compound	symmetry	system	functional	remark	result	experiment
Ba3OTe2	P4/nmm	-	r²SCAN+rVV10	no self-trapped carrier was found	EST(h⁺) 0.00 eV	-
Sr4Ca11VO16	I4/mmm	-	r²SCAN0	-	calculated energy gap 4.40 eV	-
CaLaSn₂	Amm2	-	r2SCAN meta-GGA	-	enthalpy of formation -0.82 eV/atom	-
Nb₄CuSi	P4/mcc	(112) surface	r2SCAN meta-GGA	-	surface formation energy 2.37 J/m²	-
Ca₃Al₂O₆	R3̄	carriers: electrons	HSE06 with spin-orbit coupling where it matters, at 300 K	-	electron density-of-states effective mass (HSE06) 0.45 mₑ	-
Ba₂Ti₁₁O₂₄	P1	-	DD-r²SCANH with spin-orbit coupling	-	calculated energy gap 4.85 eV	-
CoPt₃Si₈	Pm3̄m	-	DFT-LDA	-	shear elastic modulus 39 GPa; elastic modulus 110 GPa	-
Fe7Co24Sn	Pm-3m	-	r2SCAN meta-GGA	-	enthalpy of formation 0.02 eV/atom	-
ilmenite-type NaBiO₃	-	-	G₀W₀@r²SCAN	-	calculated Eg (G0W0) 3.06 eV	band gap 2.53 eV
half-Heusler YNiSb	-	-	r2SCAN meta-GGA	-	bulk modulus B0 98 GPa	-
Zr2Se2S	C2/m	-	r2SCAN meta-GGA	-	D_calc 5.56 g/cm3; formation energy ΔEcp relative to the most competing phases 20 meV atom⁻¹; E_coh 5.55 eV/atom; DOS(EF) 0.50 per eV per atom	-
Heusler Co₂TaGa	-	(110) surface	r2SCAN meta-GGA	on (110), next to Co and Ta	Ea(N₂* dissociation, r2SCAN) 1.20 eV; DFT-r2SCAN energy of side-by-side N₂ dissociation products -4.12 eV; ETS for N₂ dissociation in r2SCAN -0.388 eV	-
Sc10Te19	P42/n	-	r²SCAN+rVV10	-	magnetization M 0.00 μB/atom	-
cristobalite-type BPO₄	I4̄	-	HSE06 hybrid DFT	-	calculated energy gap 9.52 eV	-
Li4MgAl	P3m1	-	r²SCAN+rVV10	-	D_calc 1.19 g/cm3; formation energy ΔEcp relative to the most competing phases 17 meV atom⁻¹; E_coh 2.09 eV/atom; DOS(EF) 0.37 per eV per atom	-
Sr₁₆TiGe₁₅O₄₈	Fm3̄m	-	r²SCANh	-	enthalpy of formation -2.52 eV/atom	-
SrCoAl₄	Pmma	-	r2SCAN meta-GGA	-	magnetization M 0.00 μB/atom	-
L12 TiAl₃	-	nitrogen interstitial defect	r2SCAN meta-GGA	-	E_bind (single N interstitial) 0.31 eV; volume change on inserting one N atom 4.8 Å³; change in total magnetization of the cell upon insertion of one N atom 0.00 μB	-
Fe₇Ni₃	C2/m	(310) surface	r2SCAN meta-GGA	-	surface formation energy 2.48 J/m²	-
Sr₄HfO₆	R3̄c	-	r2SCAN meta-GGA	-	ε_static (point-charge screening) 18.6	-
HfMoN	P4/nmm	(001) surface	r2SCAN meta-GGA	-	surface formation energy 1.57 J/m²	-
Ga₂AlN₃	Cmc2₁	(100) surface	r²SCAN+rVV10	-	semi-local DFT ionization potential (IP) 6.28 eV; semilocal EA 3.09 eV	-
Tb₄HgS₂	R3̄m	-	r2SCAN meta-GGA	4f moments left out; the magnetic order is undecided	maximum atomic magnetic moment μ_max 0.09 μB; magnetisation μ0M 0.04 T; magnitude of the spin polarization at the Fermi level 32 %	-
Ba4FeTaO8	Cmmm	-	r2SCAN meta-GGA	-	magnetization M 0.00 μB/atom	-